Computed values

homogeneous gas reaction in which GeH4 and AlCl3 swap ligands to yield GeH3Cl and AlHCl2 | transition-state theory with Eckart tunneling on r²SCAN-D4//ωB97X-D3(BJ) (remark: not checked against measurements) | log10 of the rate constant in cm³ molecule⁻¹ s⁻¹ (100 °C, high-pressure limit) -23.3 | log10 of the rate constant in cm³ molecule⁻¹ s⁻¹ (200 °C, high-pressure limit) -21.0 | log10 of the rate constant in cm³ molecule⁻¹ s⁻¹ (300 °C, high-pressure limit) -19.5 | log10 of the rate constant in cm³ molecule⁻¹ s⁻¹ (400 °C, high-pressure limit) -18.4
N_O in a-Ga$_{2}$O$_{3}$, at an O site with original Ga–O bond lengths of 1.83, 1.90 and 1.93 Å | HISS (remark: a learned potential made the glass; not checked against measurements, and a related check on crystals missed; a single hole may be bound too weakly; one site in one model) | transition level below conduction band (+1/0) 2.21 eV | transition level below conduction band (0/-1) 1.70 eV | transition level above valence band (+1/0) 2.27 eV | transition level above valence band (0/-1) 2.78 eV